DFT results

We ran GGA-PBEsol on the band of the Hf-Cl stretch of Cl bonded to Hf (one mode per cell) at the reacting site after the step HfCl4 → HfCl3* + Cl* on clean Mo(110) (computational cell 1.1 nm² in area) (remark: such values missed their lab check in r2SCAN+rVV10; the product may have lower forms) and found that its harmonic wavenumber is 362 1/cm.
When polar orthorhombic (Pca21) Hf0.5Zr0.5O2 with Ce on 25% of the cation sites (σ = 0, Hf12Zr12Ce8O64 SQS (one configuration), homogeneous P reversal through P4_2/nmc) is calculated with r²SCAN (remark: not checked against measurements), the activation barrier for ferroelectric switching is 17.5 meV per formula unit, the ΔE(reversed − initial), same dopant site occupancy is -2.6 meV per formula unit and the Ps = ΔP/2 along the c axis is 38.4 μC/cm².
When the reaction CH3C(CH3)CHC(CH3)CH3* → Hdmpd* + H* on Ru(0001) (Hdmpd: 2,4-dimethyl-1,3-pentadiene) is calculated with RPBE//rev-vdW-DF2, the activation energy from the adsorbed reactant is 0.50 eV.
When a C atom (in C13H17HfO4; bonded to H, 2 C and Hf; C-C 1.41 to 1.42 Å, C-Hf 2.53 Å; one of 4 alike) of the adsorbed product of the step O-Hf(MeCp)2(OMe)* + O3 → O-Hf(MeCp)(OMe)(MeCpO3)* (earlier: Hf(MeCp)2Me(OMe) binds at O-H and loses Me as CH4) on α-cristobalite SiO2(101) with 4.9 single silanols per nm² (coverage 0.61 per nm²) is calculated with r2SCAN ΔSCF on r2SCAN+rVV10 geometries (remark: not checked against measurements; the product may have lower forms), the core-level C 1s binding-energy shift (relative to C bonded to H, 2 C and Hf in gaseous Hf(MeCp)2Me(OMe), 1.42, 1.42 and 2.50 Å from its heavy neighbours) is 0.54 eV, the initial-state part of the C 1s shift (relative to C bonded to H, 2 C and Hf in gaseous Hf(MeCp)2Me(OMe), 1.42, 1.42 and 2.50 Å from its heavy neighbours) is 1.04 eV and the final-state (screening) part of the C 1s shift (relative to C bonded to H, 2 C and Hf in gaseous Hf(MeCp)2Me(OMe), 1.42, 1.42 and 2.50 Å from its heavy neighbours) is -0.50 eV.
When gaseous PH⁻ (doublet, anion of: phosphorus monohydride) is calculated with ωB97X-D3(BJ), the P–H distance is 1.437 angstrom.
When a Zn atom (bonded to 4 O; 2.53 Å from the defect) at interstitial H (charge -1; as a hydroxyl; nearest metals Zn at 2.4 Å, Zn at 2.5 Å, In at 2.7 Å, Zn at 2.9 Å and Zn at 3.3 Å) in amorphous 5:1:6 indium-gallium-zinc oxide is calculated with LAK on r2SCAN geometries (remark: such values missed their lab check; a learned potential made the glass; it may ionize in a larger cell; metals trap two of the electrons, and in HSE06 such forms are almost never as stable as charge +1), the ⁶⁷Zn quadrupolar coupling constant C_Q is -21.7 MHz.
When the ligand transfer F* + Hacac → acac* + HF, which hands acac to a top Ga atom (originally bonded to 5 F) on GaF3(01-12) at its fivefold site (2.01 nm² cell) is calculated with r2SCAN+rVV10 (remark: not checked against measurements), the E_ads before reaction (negative = bound) is -2.27 eV, the reaction energy at infinite separation of both reactants and products is -1.12 eV and the overall reaction energy for the lowest-energy surface structure found, separated reactants to separated products is -1.24 eV.
When the reaction O-H* + MoO2Cl2 → O-MoO2Cl* + HCl at a full inhibitor layer of acetic acid (bound by AcOH + OH* → C2H3O2* + H2O; 3.4 per nm²), less one molecule per cell, on amorphous WO3 with 4.1 OH per nm² (a model of tungsten's native oxide) (1.46 nm² cell) is calculated with r2SCAN+rVV10 (remark: not checked against measurements; a structure isn't fully relaxed; one patch of a glass that a learned potential made), the reaction energy including product desorption, relative to the separated reactants is 0.03 eV.
When a substitutional Sn impurity at the Al site in wurtzite aluminum nitride [P63mc, #186] (overall spin moment 0 μB when the defect charge is +1, 1 μB when it is 0) is calculated with HSE06 (remark: one charge is never the lowest (negative U); from an extrapolated curve; such barriers missed their lab check, and real ones can be far lower), the classical barrier for electron capture at charge state +1 (configuration-coordinate diagram) is 0.00 eV.
We ran r2SCAN on HSE06 geometries on a substitutional B atom neighboring a substitutional Al atom in c-silicon (charge -1, spin 1/2, about C3v symmetry, nucleus: Si with 3 Si at 2.34 to 2.37 Å and 1 Al at 2.46 Å, 3.99 Å from the atom with the most spin, mean of 3 alike) (remark: probably depends on the cell's size; the isotropic part lacks core polarization) and found that its ²⁹Si isotropic hyperfine coupling constant is -4.61 MHz and its ²⁹Si anisotropic HFCC A_aniso (A∥ = A_iso + 2A_aniso) is -2.13 MHz.
We ran r2SCAN-D4//ωB97X-D3(BJ) on an intermediate of the gas-phase silylation Ir(C2H4)2Cp + SiH4 → Ir(C2H4)2(SiH3) + CpH (singlet, whose only reacting bonds are the old Ir-C and the new Ir-Si) (remark: not checked against measurements) and found that its relative enthalpy at 298 K (vs. separated reactants) is 25.2 kJ mol⁻¹.
When a surface N atom (bonded to H and 2 Hf, and to Hf of the adsorbate; 0.1 Å below the adsorbate-free surface's top heavy atom) beside the adsorbed product of the step N-H* + HfCl4 → N-HfCl3* + HCl on aminated monoclinic HfO2(001) slab with 3.8 NH2 and 3.8 OH per nm², both in bridge sites (adsorbed at an areal density of 0.95/nm²) is calculated with r2SCAN+rVV10 (remark: the surface is metastable, as it has a lower form; the product may have lower forms), the d(N–H) is 1.02 angstrom, the min. N-Hf bond distance is 2.16 angstrom, the N-Hf bond length (max) is 2.27 angstrom and the surface–adsorbate N–Hf bond length is 2.06 angstrom.
When a substitutional Br impurity at the As site in zincblende gallium arsenide [F-43m, #216] (defect charge +2, conc. 1E20 cm-3, temp. 300 K, relaxation-time approx., w/o free-carrier scattering) is calculated with r2SCAN + T-matrix and Boltzmann transport (remark: this method missed its lab check on dopants that give free carriers; the defect's scattering is probably a little low), the ν at 50% cumulative κL is 1.4 THz and the phonon mean free path ℓ at which the normalised accumulated κ is 50% is 220 nm.
When Y3Ge4 [Cmcm] (r2SCAN structure, axes a < b < c) is calculated with LAK, the resistivity–mean free path product for transport along a, constant-λ approximation is 24.5 ×10⁻¹⁶ Ω m², the ρ₀λ product along b (constant mean free path approximation) is 39.1 ×10⁻¹⁶ Ω m², the resistivity–mean free path product for transport along c, constant-λ approximation is 26.6 ×10⁻¹⁶ Ω m² and the resistivity-mean free path product ρλ in the constant-λ approximation (from the orientationally averaged conductivity) is 28.8 ×10⁻¹⁶ Ω m².
We ran r2SCAN on HSE06 geometries on interstitial Si in zinc-blende SiGe [F-43m] (an ordered alloy, charge +1, spin 1/2, about C1 symmetry, nucleus: Si with 4 Ge at 2.39 to 2.41 Å, 3.29 Å from the atom with the most spin) (remark: this charge is never the stable one; sensitive to the k-mesh) and found that its Voronoi spin population of the atom is 0.011 electrons.
When diffusion of the Ta_Cu-V_Cu complex in copper (Cu) [Fm-3m, #225] (path: the lowest for long-range travel) is calculated with RPBE, the migration energy is 0.73 eV.
We ran transition-state theory on HSE06-D3(BJ)//r2SCAN+rVV10 on the reaction [C5H7O2]* + HfCp2Cl2 → Cl* + [C5H7O2]Hf(C5H5)2Cl (HfCp2Cl2 = dichlorobis(cyclopentadienyl)hafnium) at a full inhibitor layer of acetylacetone (enol) (bound by Hacac + NH2* → C5H7O2* + NH3; 3.4 per nm²), less one molecule per cell, on amorphous Si3N4 surface with 4.3 NH2 nm⁻² and 4.3 NH nm⁻² (supercell area 1.16 nm², p_gas = 10 Pa) (remark: not checked against measurements; a higher saddle may lie on the way; from a constrained structure, not a true saddle; its edge-sharing tetrahedra may be unusually reactive; one patch of a glass that a learned potential made; the slab has a lower form; with estimated vibrations) and found that its log k (base 10, k in s⁻¹) for the surface reaction from the adsorbed state at 250 °C is -26.5.
When [Ni(NH3)(H2O)5]²⁺(aq) ⇌ [Ni(NH3)(OH)(H2O)4]⁺(aq) + H⁺(aq) is calculated with r2SCAN-D4/SMD//B3LYP-D4 with 12 explicit outer waters (remark: the same calculation in ωB97M-V/SMD missed its lab check; the method's mean absolute error on like measurements is 2.6 log units), the ionisation constant pKa at 25 °C is 4.9.
When an In atom (bonded to 6 O; 3.54 Å from the defect) at an O vacancy holding two H (charge +2; as one H on metal and a hydroxyl; the missing O was bonded to 3 In and 1 Ga; nearest metals Ga at 1.9 Å, In at 2.3 Å, In at 2.4 Å, In at 2.6 Å and In at 3.5 Å) in low-density amorphous InGaZnO4 (5.53 g/cm³) is calculated with r²SCAN (remark: not checked against measurements; a learned potential made the glass; includes a lasting rearrangement of the glass; without the cell's charged background, about 0.2 eV higher per unit of positive charge; with the core hole its sign may differ), the initial-state In 1s core-level binding energy shift relative to the In average in the defect-free film is -0.03 eV and the initial-state In 1s core-level shift (CLS) from the same atom's binding energy in the pristine structure is 0.08 eV.
When Li [Fm-3m] (r2SCAN structure) is calculated with LAK + Boltzmann transport with a constant mean free path (remark: the same calculation in r2SCAN missed its lab check), the ordinary Hall coefficient for ωcτ ≪ 1 at 295 K (RH < 0 for electrons) is -1.16 ×10⁻¹⁰ m³/C.
When a vacancy of Sn beside a vacancy of S in free-standing monolayer 1T-SnS2 is calculated with r2SCAN+rVV10 (remark: one charge is never the lowest in HSE06 (negative U); such values missed their lab check), the ε(0/−) − Ev is 2.11 eV, the Ec − ε(0/−) is -0.15 eV and the ε(0/-1) vs. vacuum is -5.01 eV.
When a near-interface O vacancy in Al2O3/4H-SiC(0001) (a-Al2O3/4H-SiC(0001) Si-face, interface 1, 5.9 Å into the a-Al2O3, site bonded to 3 Al) is calculated with HSE06 (remark: one site in one model), the net spin magnetic moment in charge state 0 is 0.00 μB and the shortest Al···Al separation across the vacancy, charge state 0 is 2.65 angstrom.
We ran r2SCAN on r2SCAN+rVV10 geometries on one CO molecule in hydrogenated amorphous silicon carbide (SiC:H) with 42% H (modelled as Si40C44H60) (at one cell's bottleneck, centred 1.62 Å from the nearest atom of the undisturbed glass, closest contact O to H 2.02 Å) (remark: not checked against measurements; the glass is a bond-switching model; for the intact gas, which may also react with the glass) and found that its gas permeation barrier, taken as the maximum insertion energy along the easiest path through the glass with respect to the free gas is 1.24 eV and its diffusion energy barrier ΔE_diff (top of the easiest pathway through the glass, with the lowest-energy site as zero) is 1.06 eV.
When (dimethylamino)trimethylsilane adsorbed on clean Pt(111) (molecularly adsorbed at 0.94 per nm²) is calculated with r2SCAN+rVV10, the distortion energy of the surface on adsorption is 0.18 eV, the deformation energy of the adsorbate is 0.37 eV, the interaction energy between the distorted adsorbate and distorted surface is -2.09 eV and the nonlocal dispersion component of E_ads is -0.77 eV.